{"compound": "Si28B6P4O75 glass (a borophosphosilicate with Si, B and P in the atomic proportions 14:3:2)", "system": "reaction P-O + H2 → P-H + H-O of one molecule with one P-O bond, avg. over 3 typical bond sites", "method": "rev-vdW-DF2 on r²SCAN+rVV10 geometries", "remark": "barely checked against measurements; the glass is a bond-switching model; probably about 0.2 eV too low, to judge by coupled cluster on molecules; the H passes by way of another atom; at some sites a higher saddle may lie on the way", "relative TS energy ΔE_TS (w.r.t. the gas-phase reactant and guest-free glass) [eV]": 2.14, "ΔE‡ relative to the molecule's lowest minimum beside the bond [eV]": 2.09}
{"compound": "Nb2CS MAX phase", "system": "r2SCAN-relaxed structure", "method": "r²SCAN + Boltzmann transport with a constant mean free path", "remark": "this method missed its lab check; a component's sign depends on the scattering that is assumed; the bands' parts of the mean Hall coefficient nearly cancel, so unequal scattering could change even its sign; so anisotropic that a polycrystal's value can lie far from the mean", "ordinary low-field Hall coefficient R_H for B ∥ a at 295 K (negative for electrons) [×10⁻¹⁰ m³/C]": 0.768, "low-field ordinary Hall coeff. (295 K, B ∥ c, n-type negative) [×10⁻¹⁰ m³/C]": -0.185, "orientation-averaged normal Hall coefficient at 295 K (low field, negative for n-type conduction) [×10⁻¹⁰ m³/C]": 0.450}
{"compound": "HF + SiH3(OSiH3) → SiH3F + SiH3(OH) (in water)", "system": "purely implicit solvation in pure water, undissociated molecules at 1 M", "method": "LC-ωPBE-D3(BJ)/SMD//B3LYP-D4", "remark": "checked against only a few measurements; the continuum hydrates HF too weakly", "reaction Gibbs energy Δ_rG at 25 °C [kJ mol⁻¹]": -23.4}
{"compound": "gas-phase reaction MoOCl4 + H2O → MoOCl3(OH) + HCl", "method": "PBE0-D3(BJ)", "remark": "not checked against measurements; the barrier from the reactants' complex may be much higher", "ΔH^‡ at 298 K for one step, referenced to isolated reactants [kJ mol⁻¹]": 24.0, "entropy of activation at 298 K and 1 bar (elementary step, from separated reactants) [J/(mol K)]": -144}